Within r2SCAN+rVV10//rev-vdW-DF2, conversion of adsorbed Mo((CH3)3CN)2(N(CH3)2)2 into Mo((CH3)3CN)2(CH3NCH2)(N(CH3)2) and an H atom, both adsorbed, on molybdenum (321) precovered by 16.2 B atoms per square nanometre (surface cell area 1.67 nm²) (remark: the same calculation in rev-vdW-DF2 missed its lab check on clean surfaces' barriers; the barrier may be far too high, as the path may not begin at the reactant's lowest pose; only an estimate, as no saddle converged; the clean surface's value is doubtful) is found to have an energy of the transition state less that on the clean surface, both relative to the gas of 2.15 eV.
the reaction HCOOH* → HCO* + OH* on Ru(10-15) precovered with 1.2 dmbd per nm² (1.69 nm² cell, dmbd: 2,3-dimethylbutadiene) was studied in optB88-vdW//rev-vdW-DF2 (remark: the same calculation in rev-vdW-DF2 missed its lab check on clean surfaces' barriers; the clean surface's cell may differ in width), where its energy of the transition state less that on the clean surface, both relative to the gas equals -0.08 eV.
the reaction (CH3)3CNH2* → CH3C(CH2)(CH3)NH2* + H* on Ir(111) precovered with 1.9 hfac per nm² (1.61 nm² cell, hfac: hexafluoroacetylacetonate) was studied in optB88-vdW//rev-vdW-DF2 (remark: the same calculation in rev-vdW-DF2 missed its lab check on clean surfaces' barriers; the clean surface's cell may differ in width), where its energy of the transition state less that on the clean surface, both relative to the gas equals -0.52 eV.
Within r2SCAN+rVV10//rev-vdW-DF2, HCHO* → HCO* + H* on acac-precovered Rh(111) (1.9 acac/nm²) (1.57 nm² cell, acac: acetylacetonate) (remark: the same calculation in rev-vdW-DF2 missed its lab check on clean surfaces' barriers; the slab's lower magnetic state isn't used; the clean surface's cell may differ in width) is found to have an energy of the transition state less that on the clean surface, both relative to the gas of 0.04 eV.